DFT results

Task: estimate the RPBE ΔSCF on r2SCAN+rVV10 geometries result for a surface Ru atom (bonded to H, 6 Al and 4 Ru; 0.1 Å above the adsorbate-free surface's top heavy atom) beside intact adsorbed SiMe4 on RuAl(110) (clean surface) (surface coverage 1.00 nm⁻²) (remark: its lab check passed, but had no case like this).
Answer: XPS chemical shift of Ru 3d5/2 from the substrate component -0.08 eV